ordered Cs4.5K1.5FeW2O12 in P-3m1; r2SCAN+U; mass per unit volume 4.70 g/cc; formation energy with respect to competing phases 23 meV/atom